Computed values

[r²SCAN+rVV10] AsCaMgPSr (space group No. 36), T = 600 K: median phonon mean free path for heat conduction = 16 nm, median vg (heat carriers) = 2.7 km s⁻¹, κ-weighted median phonon relaxation time = 5.4 ps
[r²SCAN + spin-orbit coupling] MgSnTeO6 (space group P321), electrons: thermopower S with 1e+18 carriers/cm³ at 600 K = -445 μV K⁻¹, thermopower S with 1e+19 carriers/cm³ at 600 K = -251 μV K⁻¹, thermopower S with 1e+20 carriers/cm³ at 600 K = -93 μV K⁻¹
[r2SCAN meta-GGA] half-Heusler BiNiY: Frohlich parameter (hole) = 0.081, electron Fröhlich coupling constant = 0.15
[DFT (PBEsol)] Eu-Cu-Ga compound EuCuGa3 (space group No. 107): 300 K current-weighted mean free path of conduction electrons = 8.4 nm, absolute spin polarisation of the current = 0.0 %
[r²SCAN+rVV10] Mg2Sn2As3P (space group C2), at 300 K: third- to second-order force ratio F3/F2 in percent at classical thermal displacements = 19, 100 × τ_4ph⁻¹/τ_total⁻¹ for heat-carrying modes = 9, coherence contribution to lattice thermal conductivity in percent = 1
[r²SCAN+U] barium strontium iron oxide Ba2Sr2Fe4O11 (space group No. 65): vibrational Helmholtz free energy at 50 K = 52 meV/atom, vibrational Helmholtz free energy at 100 K = 51 meV/atom, vibrational Helmholtz free energy at 200 K = 40 meV/atom, vibrational Helmholtz free energy at 298 K = 21 meV/atom, vibrational Helmholtz free energy at 600 K = -77 meV/atom, vibrational Helmholtz free energy at 1000 K = -265 meV/atom
[r2SCAN meta-GGA] bismuth titanium oxide Bi2TiO5 (space group No. 36): refractive index for polarisation parallel to the a-axis = 2.263, n (E ∥ b) = 2.254, refractive index nc (E ∥ c) = 2.251
[HSE06 + spin-orbit coupling] titanium sulfide TiS3 (space group No. 63), free holes: thermopower S with 1e+18 carriers/cm³ at 600 K = 559 μV K⁻¹, thermopower S with 1e+19 carriers/cm³ at 600 K = 362 μV K⁻¹, thermopower S with 1e+20 carriers/cm³ at 600 K = 178 μV K⁻¹, thermopower S with 1e+21 carriers/cm³ at 600 K = 89 μV K⁻¹